According to r2SCAN meta-GGA, Hf3As in No. 15 has a ρ of 12.71 g/cm³, a formation energy ΔEcp relative to the most competing phases of -42 meV per atom, a cohesive energy of 6.21 eV/atom and a DOS at the Fermi level of 0.50 per eV per atom. According to DFT (PBE), TaOsP in No. 62 has a ρ of 15.44 g/cm³, a formation energy ΔEcp relative to the most competing phases of 75 meV per atom, a cohesive energy of 7.24 eV/atom and a DOS at the Fermi level of 0.25 per eV per atom. According to r2SCAN meta-GGA, CrSnF6 in No. 2 has a volume per atom of 14.3 Å3/atom. At the DFT (PBE) level, Be(HF2)2 in No. 122 shows a volume per atom of 15.4 Å3/atom. According to r²SCAN+rVV10, RbNi2P2 in No. 15 has a total magnetic moment per atom of 0.00 μB/atom. According to r2SCAN meta-GGA, HfTi5Al3 in No. 187 has a ΔHf of -0.34 eV/atom. According to DFT (PBE), KLi2MnS4 in No. 121 has a ρ of 2.19 g/cm³ and a cohesive energy of 3.42 eV/atom. At the r²SCAN+U level, FeBO3 in No. 62 shows a ρ of 4.10 g/cm³ and a formation energy ΔEcp relative to the most competing phases of 38 meV per atom. In the lab, FeBO3 (trigonal, R-3c) shows a density of 4.28 g/cm³ (298 K, X-ray density). According to r²SCAN+U, BaCr2F6 in I4122 has a volume per atom of 15.4 Å3/atom. According to r²SCAN+U, Li5CuFeCl8 in No. 71 has a ΔHf of -1.64 eV/atom. At the r²SCAN+rVV10 level, BaTiS3 in Cc shows a ρ of 4.08 g/cm³, a formation energy ΔEcp relative to the most competing phases of -26 meV per atom and a cohesive energy of 5.25 eV/atom. At the DFT (PBE) level, K3OI in Pm-3m shows a theoretical band-gap energy of 1.03 eV. According to r2SCAN meta-GGA, beta-Mg2P2O7 has a theoretical smallest direct band-gap energy Eg,dir of 6.58 eV. At the DFT (PBE) level, Mn3NiPd2 in No. 123 shows a ΔHf of -0.21 eV/atom. At the r2SCAN meta-GGA level, Na5TlS4 in Pmn21 shows a total magnetic moment per atom of 0.00 μB/atom. At the the removal of an element (r²SCAN+U, with a rival that only a learned potential relaxed), in part estimated by learned potentials level, Li2Mn2(SO4)3 in Fmm2 (element: Li) shows an energy of the fully Li-extracted structure relative to competing phases of 57 meV per atom and an energy above hull after full Li removal of 57 meV per atom. At the r2SCAN meta-GGA level, Ti5Sn2S12 in C2/m shows a ΔHf of -1.26 eV/atom. At the DFT (PBE) level, Co2Zn2GaAl3 in No. 12 shows a volume per atom of 15.3 Å3/atom. At the r2SCAN meta-GGA level, Cs2Hg2O3 in Imm2 shows a volume per atom of 29.9 Å3/atom. According to RPBE against the same mixture, Sc3TlB in No. 221 (compare: mixture) has a RPBE formation energy with respect to the mixture of competing phases of 64 meV per atom. According to HSE06 hybrid DFT, Na4P2S6 in No. 12 has a total magnetic moment per atom of 0.00 μB/atom. According to r2SCAN meta-GGA, Eu4RhPt3 in Pmm2 has a ΔHf of -0.87 eV/atom. At the r²SCAN+rVV10 level, PtSnTe in Pca21 shows a ρ of 10.59 g/cm³, a formation energy ΔEcp relative to the most competing phases of -100 meV per atom and a cohesive energy of 4.61 eV/atom. At the r²SCAN+rVV10 level, Rb2SeS4 in No. 12 shows a theoretical band-gap energy of 1.84 eV.